Computed values

TiTaN2 (space group I41/amd), Mn migration by the vacancy mechanism, an ordered alloy, on N's site, paired with a vacancy of N by RPBE on r2SCAN geometries (remark: not checked against measurements; a lower path may be missing; activation energies built on it missed their lab check) => migration barrier in all three dimensions 1.77 eV, highest saddle-point energy for solute jumps, relative to the most stable solute–vacancy pair 0.96 eV
zircon (ZrSiO4), aluminum hopping between interstitial positions, path: the lowest for long-range travel along one line, charge +3 by HSE06 (remark: not checked against measurements) => migration energy 0.51 eV, volume of migration, defined as +∂Em/∂p 2.6 Å3, slope of migration energy vs. tensile biaxial strain in the (001) plane -80 meV/%, strain coefficient of the migration energy under uniaxial tension along [100] -38 meV/%
MoP (space group P-6m2, No. 187), vacancy-assisted zinc migration, on P's site, paired with a vacancy of P by r2SCAN (remark: not checked against measurements; activation energies built on it missed their lab check) => migration barrier within the (001) plane 1.95 eV, upper-bound activation energy for migration in three dimensions 4.50 eV, highest saddle-point energy for solute jumps, relative to the most stable solute–vacancy pair 1.31 eV
Ag, vacancy-assisted diffusion of substitutional niobium on silver sites, path: the lowest for long-range travel by r2SCAN => migration energy 0.86 eV
WC (space group P-6m2, No. 187), vacancy-assisted lanthanum migration, on W's site, paired with a vacancy of W by RPBE on r2SCAN geometries (remark: not checked against measurements; activation energies built on it missed their lab check) => migration barrier within the (001) plane 5.00 eV, upper-bound activation energy for migration in three dimensions 5.00 eV, highest saddle-point energy for solute jumps, relative to the most stable solute–vacancy pair 1.33 eV
Ni2Si (space group Pnma, No. 62), chromium hopping between interstitial positions, axes b < a < c by RPBE on r2SCAN geometries (remark: not checked against measurements) => activation energy for migration in the [010] direction 1.11 eV, migration barrier in all three dimensions 1.28 eV, transition-state solution energy of Cr, highest saddle, vs. elemental bulk Cr 4.52 eV
hexagonal La2O3 (space group P-3m1, No. 164), platinum hopping between interstitial positions, path: the lowest for long-range travel within one plane, charge +2 by PBEsol (remark: not checked against measurements) => migration energy 1.91 eV
diffusion of the pair of substitutional Co and a vacancy on Ru sites in bulk CsCl-type RuAl by r2SCAN (remark: not checked against measurements) => Em 2.21 eV
diffusion of the Al vacancy along the coincidence interface of RuAl(110) with N-terminated TiN(111), matched at 13:21 surface cells, rotated by 11.3°, TiN strained by 1.7% and -1.2% by PBEsol (remark: the same calculation in r2SCAN missed its lab check; an idealized interface; not relaxed in its magnetic state) => energy barrier to migration along [001] 2.83 eV, energy barrier to migration along [1-10] 2.83 eV, lowest activation energy for migration along the boundary minus that in the bulk 0.15 eV, migration barrier in the easiest direction minus the bulk's, plus the segregation energy -1.61 eV
TiAlN2 (space group I41/amd, No. 141), beryllium hopping between interstitial positions, an ordered alloy by RPBE on r2SCAN geometries (remark: not checked against measurements) => activation energy for migration in the [001] direction 1.35 eV, migration barrier in all three dimensions 1.55 eV, transition-state solution energy of Be, highest saddle, vs. elemental bulk Be 5.44 eV
VN (space group P-6m2), Zr migration by the vacancy mechanism, on V's site, paired with a vacancy of V by RPBE on r2SCAN geometries (remark: not checked against measurements; a structure wasn't relaxed in its final electronic state; activation energies built on it missed their lab check) => migration barrier within the (001) plane 2.71 eV, upper-bound activation energy for migration in three dimensions 2.81 eV, highest saddle-point energy for solute jumps, relative to the most stable solute–vacancy pair 1.91 eV
diffusion of the interstitial N along the (101)[010] symmetric tilt grain boundary in θ-CuAl2 by r2SCAN (remark: not checked against measurements; a lower structure of the clean boundary exists) => energy barrier to migration along [010] 2.65 eV, energy barrier to migration along [-101] 2.65 eV, lowest activation energy for migration along the boundary minus that in the bulk 0.87 eV, migration barrier in the easiest direction minus the bulk's, plus the segregation energy 0.36 eV
rutile GeO2, titanium hopping between interstitial positions, path: the lowest for long-range travel along one line, charge +2 by r2SCAN (remark: not checked against measurements) => migration energy 1.94 eV, volume of migration, defined as +∂Em/∂p -4.0 Å3, slope of migration energy vs. tensile biaxial strain in the (001) plane -9 meV/%, lower limit over orientations of the slope of hopping barrier versus tensile strain, uniaxial loading along [100] -64 meV/%, highest change in migration barrier per unit tensile strain over all orientations, uniaxial stress along [100] 59 meV/%
Ti3SiC2 (space group P63/mmc, No. 194), germanium hopping between interstitial positions by PBEsol on r2SCAN geometries (remark: not checked against measurements) => migration barrier within the (001) plane 0.56 eV, upper-bound activation energy for migration in three dimensions 9.59 eV, transition-state solution energy of Ge, highest saddle, vs. elemental bulk Ge 1.46 eV
diffusion of the O self-interstitial in bulk rock-salt MgO, charge 0 by r2SCAN (remark: this method missed its lab check) => Em 1.18 eV
IrAl (space group Pm-3m, No. 221), vacancy-assisted lithium migration, on Ir's site, paired with a vacancy of Ir by RPBE on r2SCAN geometries (remark: not checked against measurements; an upper bound; activation energies built on it missed their lab check) => migration barrier in all three dimensions 4.28 eV, highest saddle-point energy for solute jumps, relative to the most stable solute–vacancy pair 1.63 eV
MoC (space group P-6m2, No. 187), palladium hopping between interstitial positions by optB86b-vdW on r2SCAN geometries (remark: not checked against measurements) => migration barrier within the (001) plane 1.66 eV, migration barrier in all three dimensions 3.14 eV, transition-state solution energy of Pd, highest saddle, vs. elemental bulk Pd 10.99 eV, relative energy of the true interstitial configuration, referenced to the most stable configuration with the atom on a host site 1.03 eV, activation energy for migration as a true interstitial, with no stop on a host atom's site 2.53 eV
Ni3Si (space group Pm-3m, No. 221), vacancy-assisted gallium migration, on Ni's site, paired with a vacancy of Ni by RPBE on r2SCAN geometries (remark: not checked against measurements; an upper bound; activation energies built on it missed their lab check) => migration barrier in all three dimensions 0.89 eV, highest saddle-point energy for solute jumps, relative to the most stable solute–vacancy pair 0.60 eV
diffusion of the interstitial H in bulk NiAl by r2SCAN (remark: this method missed its lab check) => Em 0.55 eV
Ni2Al3 (space group P-3m1, No. 164), vacancy-assisted potassium migration, on Ni's site, paired with a vacancy of Ni by PBEsol on r2SCAN geometries (remark: not checked against measurements; an upper bound; activation energies built on it missed their lab check) => migration barrier within the (001) plane 3.09 eV, upper-bound activation energy for migration in three dimensions 3.78 eV, highest saddle-point energy for solute jumps, relative to the most stable solute–vacancy pair 2.61 eV
Ta4N3 (space group I4/mmm, No. 139), antimony hopping between interstitial positions, vacancy-ordered rock-salt structure by r2SCAN (remark: not checked against measurements; the ideal crystal is unstable in this method; a lower path may be missing) => migration barrier within the (001) plane 4.10 eV, upper-bound activation energy for migration in three dimensions 4.88 eV, transition-state solution energy of Sb, highest saddle, vs. elemental bulk Sb 12.26 eV
Cu2O (space group Pn-3m), K migration by the interstitial mechanism, path: the lowest for long-range travel, charge +1 by r2SCAN (remark: not checked against measurements) => migration energy 0.31 eV
NbC (space group Fm-3m, No. 225), osmium hopping between interstitial positions by r2SCAN (remark: not checked against measurements) => migration barrier in all three dimensions 1.25 eV, transition-state solution energy of Os, highest saddle, vs. elemental bulk Os 9.98 eV
V2N (space group P-31m, No. 162), vacancy-assisted calcium migration, on V's site, paired with a vacancy of V by optB86b-vdW on r2SCAN geometries (remark: not checked against measurements; activation energies built on it missed their lab check) => migration barrier in all three dimensions 3.45 eV, highest saddle-point energy for solute jumps, relative to the most stable solute–vacancy pair 3.32 eV
TiSi (space group Pnma, No. 62), migration of the titanium vacancy, self-diffusion, axes b < c < a by PBEsol on r2SCAN geometries (remark: not checked against measurements; activation energies built on it missed their lab check) => migration barrier in all three dimensions 3.58 eV
RhSi (space group Pnma, No. 62), platinum hopping between interstitial positions, axes b < a < c by r2SCAN (remark: not checked against measurements) => activation energy for migration in the [010] direction 0.93 eV, migration barrier in all three dimensions 2.25 eV, transition-state solution energy of Pt, highest saddle, vs. elemental bulk Pt 3.62 eV, relative energy of the true interstitial configuration, referenced to the most stable configuration with the atom on a host site 0.35 eV, activation energy for migration as a true interstitial, with no stop on a host atom's site 1.41 eV
Mo3Al (space group Pm-3n, No. 223), vacancy-assisted platinum migration, on Mo's site, paired with a vacancy of Mo by RPBE on r2SCAN geometries (remark: not checked against measurements; an upper bound; activation energies built on it missed their lab check) => activation energy for migration in the [010] direction 3.21 eV, upper-bound activation energy for migration in three dimensions 3.53 eV, highest saddle-point energy for solute jumps, relative to the most stable solute–vacancy pair 2.49 eV
WC-type TaN, vacancy-assisted diffusion of substitutional rhenium on tantalum sites, path: the lowest for long-range travel within one plane by r2SCAN (remark: not checked against measurements) => migration energy 3.71 eV
Nb4N3 (space group I4/mmm, No. 139), chromium hopping between interstitial positions by PBEsol on r2SCAN geometries (remark: not checked against measurements) => migration barrier in all three dimensions 2.69 eV, transition-state solution energy of Cr, highest saddle, vs. elemental bulk Cr 7.58 eV
NiSi2 (space group Fm-3m, No. 225), vacancy-assisted copper migration, on Si's site, paired with a vacancy of Si by RPBE on r2SCAN geometries (remark: not checked against measurements; activation energies built on it missed their lab check) => migration barrier in all three dimensions 1.27 eV, highest saddle-point energy for solute jumps, relative to the most stable solute–vacancy pair 1.27 eV
Zr (space group P63/mmc), Be migration by the vacancy mechanism, on Zr's site, paired with a vacancy of Zr by optB86b-vdW on r2SCAN geometries (remark: not checked against measurements) => migration barrier within the (001) plane 0.94 eV, upper-bound activation energy for migration in three dimensions 0.97 eV, highest saddle-point energy for solute jumps, relative to the most stable solute–vacancy pair 0.94 eV, solute–vacancy binding energy (positive = attractive) 0.01 eV
Nb (space group Im-3m, No. 229), vacancy-assisted osmium migration, on Nb's site, paired with a vacancy of Nb by optB86b-vdW on r2SCAN geometries (remark: not checked against measurements) => migration barrier in all three dimensions 1.98 eV, highest saddle-point energy for solute jumps, relative to the most stable solute–vacancy pair 1.98 eV, solute–vacancy binding energy (positive = attractive) 0.21 eV